First-principles data

formula  space group  case  method  remark  result
MnP-type nickel monosilicide  No. 62  Al on the Si site (Al_{Si})  RPBE  not checked against measurements  algebraically smallest eigenvalue of Pij, the elastic dipole tensor (positive if the crystal expands) 1.4 eV; middle principal value of the elastic dipole tensor Pij (positive = expands the crystal) 1.6 eV; elastic dipole tensor, max. principal value (> 0 for expansion) 2.5 eV
hexagonal lanthana  -  Ar in an interstitial position (Ar_{i}), in the lowest-energy configuration along its migration path  PBEsol  a rival form or path lies close; not checked against measurements  algebraically smallest eigenvalue of Pij, the elastic dipole tensor, in the 0 charge state (positive if the crystal expands) 5.6 eV; intermediate eigenvalue of the elastic dipole tensor in charge state 0 (positive for lattice expansion) 15.2 eV; maximum eigenvalue of the elastic dipole tensor Pij for q = 0 (positive = expansive) 15.2 eV
InGaZnO4  P2/m  N on O's site, with its cations ordered, in its lowest form at each charge  DD-r2SCAN  not checked against measurements  lowest principal value of the defect elastic dipole, q = -1, Fermi energy at the valence-band maximum (expansion positive) -0.5 eV; middle of the three eigenvalues of the elastic dipole P, charge state q = -1, Fermi level pinned at the VBM, P > 0 for expansion 3.0 eV; maximum eigenvalue of the elastic dipole tensor Pij for q = -1 and EF = E_VBM (positive = expansive) 3.5 eV
monoclinic HfO2  P21/c  Ti on Hf's site next to interstitial N, in its lowest form at each charge  DD-r2SCAN  not checked against measurements  lowest principal value of the defect elastic dipole, q = +1, Fermi energy at the valence-band maximum (expansion positive) -8.7 eV; middle of the three eigenvalues of the elastic dipole P, charge state q = +1, Fermi level pinned at the VBM, P > 0 for expansion -1.4 eV; maximum eigenvalue of the elastic dipole tensor Pij for q = +1 and EF = E_VBM (positive = expansive) 0.9 eV
C  Fd-3m  interstitial H, in the lowest form on its migration path  HSE06  the same calculation in r2SCAN missed its lab check  lowest principal value of the defect elastic dipole, q = -1, Fermi energy at the valence-band maximum (expansion positive) 2.5 eV; middle of the three eigenvalues of the elastic dipole P, charge state q = -1, Fermi level pinned at the VBM, P > 0 for expansion 2.5 eV; maximum eigenvalue of the elastic dipole tensor Pij for q = -1 and EF = E_VBM (positive = expansive) 42.1 eV
anatase titania  No. 141  Cl in an interstitial position (Cl_{i}), in the lowest-energy configuration along its migration path  HSE06  a rival form or path lies close; not checked against measurements  lowest principal value of the defect elastic dipole, q = +1, Fermi energy at the valence-band maximum (expansion positive) 12.2 eV; middle of the three eigenvalues of the elastic dipole P, charge state q = +1, Fermi level pinned at the VBM, P > 0 for expansion 14.2 eV; maximum eigenvalue of the elastic dipole tensor Pij for q = +1 and EF = E_VBM (positive = expansive) 26.5 eV
wurtzite GaN  P63mc  Ge on Ga's site next to interstitial H, in its lowest form at each charge  DD-r2SCAN  not checked against measurements  algebraically smallest eigenvalue of Pij, the elastic dipole tensor, in the 0 charge state (positive if the crystal expands) -0.2 eV; intermediate eigenvalue of the elastic dipole tensor in charge state 0 (positive for lattice expansion) 2.4 eV; maximum eigenvalue of the elastic dipole tensor Pij for q = 0 (positive = expansive) 4.9 eV
α-aluminum oxide  No. 167  Au on the Al site (Au_{Al}), lowest-energy configuration for each charge state  r²SCAN  the supercell may bias an open shell's anisotropy; not checked against measurements  algebraically smallest eigenvalue of Pij, the elastic dipole tensor, in the 0 charge state (positive if the crystal expands) 16.2 eV; intermediate eigenvalue of the elastic dipole tensor in charge state 0 (positive for lattice expansion) 19.0 eV; maximum eigenvalue of the elastic dipole tensor Pij for q = 0 (positive = expansive) 19.0 eV
bixbyite indium(III) oxide  -  Fe in an interstitial position (Fe_{i}), in the lowest-energy configuration along its migration path  HSE06  the supercell may bias an open shell's anisotropy; not checked against measurements  lowest principal value of the defect elastic dipole, q = +3, Fermi energy at the valence-band maximum (expansion positive) 9.7 eV; middle of the three eigenvalues of the elastic dipole P, charge state q = +3, Fermi level pinned at the VBM, P > 0 for expansion 9.7 eV; maximum eigenvalue of the elastic dipole tensor Pij for q = +3 and EF = E_VBM (positive = expansive) 17.2 eV
alpha-calcium fluoride  -  Na on the Ca site (Na_{Ca}), lowest-energy configuration for each charge state  DD-r2SCAN  the supercell may bias an open shell's anisotropy; not checked against measurements  algebraically smallest eigenvalue of Pij, the elastic dipole tensor, in the 0 charge state (positive if the crystal expands) -1.4 eV; intermediate eigenvalue of the elastic dipole tensor in charge state 0 (positive for lattice expansion) 2.7 eV; maximum eigenvalue of the elastic dipole tensor Pij for q = 0 (positive = expansive) 3.3 eV
diamond-cubic germanium  No. 227  F-H pair (F_{i}–H_{i}), lowest-energy configuration for each charge state  HSE06  -  algebraically smallest eigenvalue of Pij, the elastic dipole tensor, in the 0 charge state (positive if the crystal expands) 7.5 eV; intermediate eigenvalue of the elastic dipole tensor in charge state 0 (positive for lattice expansion) 7.5 eV; maximum eigenvalue of the elastic dipole tensor Pij for q = 0 (positive = expansive) 11.7 eV
WC-type tantalum mononitride  -  Cl on the N site (Cl_{N})  RPBE  not checked against measurements  algebraically smallest eigenvalue of Pij, the elastic dipole tensor (positive if the crystal expands) 17.4 eV; middle principal value of the elastic dipole tensor Pij (positive = expands the crystal) 17.4 eV; elastic dipole tensor, max. principal value (> 0 for expansion) 19.9 eV
fcc copper  -  Zr-vacancy complex (Zr_{Cu}–V_{Cu}), in the lowest-energy configuration along its migration path  RPBE  the same calculation in PBEsol missed its lab check  algebraically smallest eigenvalue of Pij, the elastic dipole tensor (positive if the crystal expands) 1.0 eV; middle principal value of the elastic dipole tensor Pij (positive = expands the crystal) 6.2 eV; elastic dipole tensor, max. principal value (> 0 for expansion) 7.0 eV
3C-silicon carbide  -  N-H pair (N_{C}–H_{i}), lowest-energy configuration for each charge state  r²SCAN  the pair may not be bound; not checked against measurements  lowest principal value of the defect elastic dipole, q = +2, Fermi energy at the valence-band maximum (expansion positive) -4.1 eV; middle of the three eigenvalues of the elastic dipole P, charge state q = +2, Fermi level pinned at the VBM, P > 0 for expansion 0.8 eV; maximum eigenvalue of the elastic dipole tensor Pij for q = +2 and EF = E_VBM (positive = expansive) 2.6 eV
monoclinic zirconium dioxide  -  O interstitial (O_{i}), lowest-energy configuration for each charge state  r²SCAN  not checked against measurements  lowest principal value of the defect elastic dipole, q = +2, Fermi energy at the valence-band maximum (expansion positive) 2.1 eV; middle of the three eigenvalues of the elastic dipole P, charge state q = +2, Fermi level pinned at the VBM, P > 0 for expansion 6.3 eV; maximum eigenvalue of the elastic dipole tensor Pij for q = +2 and EF = E_VBM (positive = expansive) 9.7 eV
diamond cubic silicon  -  Al-vacancy complex (Al_{Si}–V_{Si}), in the lowest-energy configuration along its migration path  r²SCAN  this method missed its lab check  algebraically smallest eigenvalue of Pij, the elastic dipole tensor, in the 0 charge state (positive if the crystal expands) -21.1 eV; intermediate eigenvalue of the elastic dipole tensor in charge state 0 (positive for lattice expansion) -10.4 eV; maximum eigenvalue of the elastic dipole tensor Pij for q = 0 (positive = expansive) -4.6 eV